Calculated properties

indium borate (P6̄2c), neutral V_O center, O-rich growth conditions by r2SCAN → E_form 5.55 eV
Heusler Ni2MnSn (Fm-3m) by r2SCAN → bulk modulus K 153 GPa
AlMn₁₀N₂₀Si₉ (I4̄) by r2SCAN → E_f -1.03 eV/atom
Hf₈N₉Rb (P3̄m1) by r2SCAN → E_f -1.77 eV/atom
Na₃OSb (P1̄) by r2SCAN → net magnetic moment μ 0.00 μB per atom
Mg8Rh5 (Fd-3m), (310) surface by r2SCAN → WF 3.81 eV
GeHfLiNaO₅ (P2₁) by r2SCAN+rVV10 → E_f -2.60 eV/atom
Al₃Bi₃Mo₂Se₁₃ (P312) by HSE06+D3 → net magnetic moment μ 0.00 μB per atom